DFT results

VTiHf$_2$O$_8$ (space group P2), +2.4% strain applied along the [010] axis | DFT-PBEsol | first-shell Hf bond distance (max.) 2.087 Å | average transverse strain -1.020 %
ordered Hf$_{0.5}$Zr$_{0.5}$O$_2$ (space group Pmmn), at 1.5 GPa | DFT-PBEsol | first-shell Hf bond distance (max.) 2.062 Å | ΔV/V$_0$ -0.755 %
KBiHf2O6 (space group Pmm2), +3% uniaxial strain along [010] | DFT-r2SCAN | first-shell Hf bond distance (max.) 2.247 Å | average transverse strain -0.762 %
VHfO$_4$ (space group Cmmm), -1.5% strain applied along the [001] axis | DFT-PBE | first-shell Hf bond distance (max.) 2.106 Å | average transverse strain 0.568 %
Hf$_4$SO$_7$ (space group P1), +2% strain applied along the [010] axis | DFT (LDA) | first-shell Hf bond distance (max.) 2.430 Å | average transverse strain -0.686 %
Ti$_2$ZrHfSi$_4$ (space group Pmmm), at 12 GPa | DFT-r2SCAN | first-shell Hf bond distance (max.) 2.831 Å | ΔV/V$_0$ -8.032 %
Hf3TiVN5 (space group Imm2), +1% uniaxial strain along [010] | DFT-PBE (remark: doubtful) | first-shell Hf bond distance (max.) 2.260 Å | average transverse strain -0.194 %
CrTiHf$_2$N$_4$ (space group P2/m), +3% (100) biaxial strain | DFT-PBE | first-shell Hf bond distance (max.) 2.249 Å | out-of-plane strain normal to (100) -2.011 %
VHfSe$_4$ (space group Cmmm), +1% strain applied along the [100] axis | DFT-PBEsol | first-shell Hf bond distance (max.) 2.700 Å | average transverse strain -0.352 %
Zr$_3$Hf$_3$N$_4$O$_6$ (space group Cm), +3% strain applied along the [010] axis | DFT-r2SCAN | first-shell Hf bond distance (max.) 2.270 Å | average transverse strain -0.897 %
ferroelectric orthorhombic hafnia, +1% (001) biaxial strain | DFT-PBE | first-shell Hf bond distance (max.) 2.311 Å | out-of-plane strain normal to (001) -0.542 %
WHfO$_5$ (space group Pmn2$_1$), +1% (010) biaxial strain | DFT-PBEsol | first-shell Hf bond distance (max.) 2.159 Å | out-of-plane strain normal to (010) -0.502 %
Nb$_2$VHfN$_4$ (space group P2/m), +0.8% (100) biaxial strain | DFT (LDA) | first-shell Hf bond distance (max.) 2.167 Å | out-of-plane strain normal to (100) -0.838 %
WHfSi2O8 (space group Imm2), +2% biaxial strain in the (001) plane | DFT-r2SCAN | first-shell Hf bond distance (max.) 2.176 Å | out-of-plane strain normal to (001) -1.024 %
HfNbTi2O8 (space group Cm), -0.8% biaxial strain in the (100) plane | DFT-PBEsol | first-shell Hf bond distance (max.) 2.239 Å | out-of-plane strain normal to (100) 0.989 %
ordered Hf$_{0.25}$Zr$_{0.75}$O$_2$ (space group Pmm2), +1.5% (010) biaxial strain | DFT-PBE | first-shell Hf bond distance (max.) 2.078 Å | out-of-plane strain normal to (010) -1.172 %